Ag on Zn's site in wurtzite ZnO (P63mc) (charge +1, spin 1, about Cs symmetry, nucleus: Zn with 4 O at 1.95 to 1.99 Å, 3.17 Å from the atom with the most spin, mean of 2 alike) was studied in hybrid DFT (HSE06), where its eQV_zz/h (⁶⁷Zn) equals 7.91 MHz, its EFG asymmetry parameter η equals 0.57, its spin density integrated over the atom's Voronoi cell equals 0.006 electrons, its s contribution to the site's PAW-sphere spin magnetisation equals -0.002 electrons, its PAW-sphere p spin population of the atom equals -0.001 electrons and its integrated d spin density inside the atomic PAW sphere equals 0.009 electrons. Within r2SCAN on HSE06 geometries, interstitial Al in wurtzite AlN (P63mc) (charge +2, spin 1/2, about C3v symmetry, nucleus: N with 4 Al at 1.87 to 1.89 Å, 5.7 Å from the atom with the most spin, mean of 3 alike) (remark: this charge is never the stable one; rough, as it's sensitive to the k-mesh; in a test radical the isotropic part was over 25% off the all-electron value) is found to have an a_iso(¹⁴N) of 4.53 MHz and a ¹⁴N anisotropic hyperfine constant b (A∥ = a + 2b) of 0.29 MHz. a ferroelectric Pca2_1 Hf0.5Zr0.5O2(001) film sandwiched between Mo(110) electrodes under short-circuit conditions (8 cation planes thick, ordered alloy, bcc Mo strained to fit the film, abrupt single-domain model, polarization counted from cubic fluorite, with Ti in place of all the outermost cations at its top interface, polarized away from the top interface) was studied in r2SCAN+rVV10 (remark: not checked against measurements), where its ΔΦBn (top interface, vs. stoichiometric interface) equals -0.35 eV. Within DFT (PBEsol), Y-substituted wurtzite Al0.75Sc0.25N (8.33% cation-site substitution) ((0001) film, εxx = εyy = -2%, single SQS cell (Al32Sc12Y4N48), single ferroelectric domain) (remark: not checked against measurements) is found to have a piezoelectric stress constant e33 of 1.96 C/m², a piezoelectric stress constant e31 of -0.79 C/m², a piezoelectric stress constant e15 of -0.46 C/m² and an e31,f of -1.84 C/m². a freestanding Ga2O3 membrane with (100) faces and 6 cation layers, taken from the β polymorph (C2/m) (2×1 slab supercell, top and bottom each binding 1 H2O per 35 Å² cell, (hkl) in the 12.2 × 3.0 × 5.8 Å setting) was studied in PBEsol on r2SCAN+rVV10 geometries (remark: not checked against measurements; sensitive to the arrangement of H), where its absolute vacuum-level difference between the two surfaces equals 0.01 eV. Within optB88-vdW//rev-vdW-DF2, the surface reaction TaI* + H* → Ta* + HI* on the Si-terminated TaSi2(10-12) surface (remark: the same calculation in rev-vdW-DF2 missed its lab check) is found to have an activation energy relative to the separately adsorbed reactants of 2.69 eV. A boron monovacancy (V_{B}) in cubic BAs (F-43m, no. 216) (total magnetic moment 3 μB for q = 0 and 2 μB for q = -1) was studied in DD-r2SCAN (remark: the spin is unsure), where its configuration coordinate displacement ΔQ for the 0/-1 transition equals 1.76 amu^½ Å and its peak atomic displacement for the 0/-1 charge-state pair equals 0.09 Å. Within optB88-vdW//r2SCAN+rVV10, the reaction HfCl4 → HfCl3* + Cl* at a full inhibitor layer of diethyl sulfide (bound by Et2S → C2H5S* + C2H5*; 2.7 per nm²) on clean W(110) (simulation cell cross-section 1.48 nm²) (remark: not checked against measurements) is found to have a ΔE_rxn (separated reactants → adsorbed products) of -0.76 eV. the gas-phase reaction Al(CH3O)Cl2 → Al(HCHO)Cl + HCl was studied in PBE0-D3(BJ) (remark: not checked against measurements), where its ΔH_rxn at 298 K equals 376.1 kJ mol⁻¹ and its reaction entropy at 298 K and 1 bar equals 125 J/(mol K). An aluminum–fluorine defect pair (Al_{Si}–F_{O}) in α-quartz SiO2 (in the q = 0 charge state) was studied in DFT (r2SCAN), where its Si Bader charge (one atom, 3.4 Å from the defect center) equals 3.22 e, its O Bader charge (one atom, 3.5 Å from the defect center) equals -1.61 e, its Si Bader charge (one atom, 3.5 Å from the defect center) equals 3.23 e, its O Bader charge (mean of 2 atoms, 3.8 Å from defect centre) equals -1.62 e and its O Bader charge (one atom, 4.3 Å from the defect center) equals -1.62 e. an adlayer of ZrCp on Si-terminated ZrSi2(021) (axes c < a < b) (1.53 nm² cell) was studied in r2SCAN+rVV10//rev-vdW-DF2 (remark: not checked against measurements; lies above a mixture of thinner and denser layers in rev-vdW-DF2), where its average formation energy per adsorbed species at 4.6 per square nanometre, referred to solid zirconium and the gases CH4 and H2 equals 4.43 eV. Within ωB97M-V/SMD//B3LYP-D4, the aqueous cleavage of the Hf-O bond of Hf(OH)3-OTi(OH)3 (a cluster model of doped or mixed HfO2) by HF with H3O⁺ (microsolvated by 3 additional H2O, c(preassociated etchant) = 1 mol/L, entering ligand first adds to the metal center) (remark: this method missed its lab check; rough, as its top isn't a saddle; the metal has fewer neighbors than in many solids, so may react far more easily than its film; the metal may hold too few waters; ωB97M-V's barriers on metals are below measured ones; forms with a further bridge, which can be much lower, were left out) is found to have a ΔE‡_elec(gas) contribution to ΔG‡ (25 °C) of 117.5 kJ mol⁻¹, an implicit solvation term in ΔG‡ (25 °C) of -33.8 kJ mol⁻¹, a zero-point correction to the Gibbs free energy barrier at 25 °C of -10.4 kJ mol⁻¹, a thermal enthalpy contribution to ΔG‡ at 25 °C of -2.3 kJ mol⁻¹ and a −TΔS contribution to ΔG‡ at 25 °C of 3.2 kJ mol⁻¹. Within r2SCAN+rVV10, the band of the bend of OH bonded to two Hf (the 4th highest in wavenumber of 5 such; 2 modes per cell) on a-HfO2 with 6.7 surface OH sites per nm² (supercell cross-section 1.2 nm²) (remark: such values missed their lab check in r2SCAN+rVV10; one small patch, and a learned potential made the glass) is found to have an intensity-weighted ⟨ν̃_harm⟩ of 736 cm⁻¹ and a harmonic band position after H → D exchange of 567 cm⁻¹. Atomic Cl_ads on the (111) face of Cu (Fm-3m, no. 225) (Cl in a mid-terrace hcp site on unreconstructed vicinal (332), coordinated to 3 terrace Cu, close-packed B-type steps (triangular microfacet), terrace width 11.7 Å, one Cl per 7.6 Å of step) was studied in DFT (PBEsol) (remark: not checked against measurements), where its energy relative to the most stable terrace site equals 0.00 eV. Within RPBE//r2SCAN+rVV10, the etch step *IrO2 + *O → IrO3(g) (the Ir is an adatom, and takes O from the terrace) on Ir(111) with 1.0 O per nm² on its terrace (1.02 nm² cell) (remark: not checked against measurements) is found to have a ΔE_rxn (to adsorbed products) of 0.91 eV. the sulfur impurity in the Σ = 5 (001) twist grain boundary of bcc molybdenum (interstitial impurity, 2.01 impurity atoms per nm²) was studied in PBEsol + Landauer transport (remark: the same calculation in r2SCAN missed its lab check on pure metals' clean boundaries; may not be converged), where its additional specific resistance due to the solute equals 0.25 fΩ m², its RA equals 1.32 fΩ m², its average reflection probability R equals 62.6 % and its specific Landauer conductance (per unit area) equals 0.4756 ×10¹⁵ S/m². Within r2SCAN+rVV10, ferroelectric Pca21-phase HfO2 with uncompensated V_O (3.12% of O sites) (Hf32O62 supercell, -2% biaxial strain in the (001) film plane, monodomain, long axis in direction 1 and fluorite-referenced polarization in direction 3) (remark: not checked against measurements) is found to have an elastic stiffness coefficient c44 (Voigt notation) of 102 GPa, an elastic stiffness coefficient c55 (Voigt notation) of 110 GPa and an elastic stiffness coefficient c66 (Voigt notation) of 159 GPa. Within PBEsol (partly with r2SCAN force constants) + T-matrix and Boltzmann transport, Mn on Si's site in zinc-blende GeSi (F-43m) (ordered model, neutral, 3 unpaired electrons, 1e20 defects/cm³) (remark: the same calculation in r2SCAN missed its lab check; leaves out scattering by the defect's spin or reorientation; rough, as its electronic state depends on the k-points; the real, disordered material conducts heat much less well) is found to have a phonon thermal conductivity degradation (T = 300 K) of 76 % and a defect-induced thermal resistivity at room temperature of 30 m K/kW. CH2C(CH)OH adsorbed on Pt(111) was studied in r2SCAN+rVV10//rev-vdW-DF2 (remark: the same calculation in rev-vdW-DF2 missed its lab check), where its energy of formation from CH4(g), H2O(g) and H2(g) equals 2.83 eV. gaseous FeCp(CO)⁺ (quintet, cation of: carbonyl(cyclopentadienyl)iron) was studied in PBE0-D3(BJ)//ωB97X-D3(BJ) (remark: the singlet is spin-contaminated, so the true gap may differ much; a ground state's spin is unsure), where its ΔE_elec(singlet − quintet) equals 0.65 eV. Within HSE06 (relaxed in HSE06), the N_O defect in a-In-Ga-Zn-O with a cation ratio of In:Ga:Zn = 2:1:1 (former O site (originally 2 × Ga at 1.86/1.88 Å, 1 × Zn at 2.10 Å, 1 × In at 2.14 Å)) (remark: a learned potential made the glass; not checked against measurements, and a related check on crystals missed; one site in one model) is found to have a (+/0) CTL below the CBM of 0.49 eV, a (0/−) CTL below the CBM of 1.44 eV, a (+/−) CTL above the VBM of 1.37 eV, a (+/0) CTL above the VBM of 1.84 eV and a (0/−) CTL above the VBM of 0.89 eV. Within r2SCAN+rVV10, the reaction [C4H10N]* + MoCl5 → Cl* + [C4H10N]MoCl4 at a full inhibitor layer of butylamine (bound by BuNH2 → C4H10N* + ½ H2; 5.6 per nm²) on TiN(100) (clean surface) (simulation cell cross-section 1.78 nm²) (remark: not checked against measurements; in the adsorbed product the ligand only bridges to the surface) is found to have a ΔE_rxn (separated reactants → adsorbed products) of -1.97 eV. Within PBEsol on rescaled r2SCAN geometries, a free-standing (111) slab, 0.92 nm thick, of CoSi2 (Fm-3m, no. 225) (9-atomic-layer slab, Si-terminated on both sides, unrelaxed spacing of 0.77 Å to the subsurface Co layer) is found to have an electronic density of states at the Fermi energy, N(EF) of 0.839 states/(eV atom). Within harmonic transition-state theory on optB88-vdW//rev-vdW-DF2, the reaction Al(CH3)3Cl* + RuCl3* → Al(CH3)2Cl* + Ru(CH3)Cl3* on Al-terminated RuAl(100) (remark: the same calculation in rev-vdW-DF2 missed its lab check on barriers; close to its periodic image, so may depend on the cell's size; the barrier may be far too high, as the path may not begin at the reactant's lowest pose; only an estimate, as no saddle converged) is found to have a common logarithm of the rate constant of the back reaction in s⁻¹ per site, at 300 °C and unit coverages of -1.0.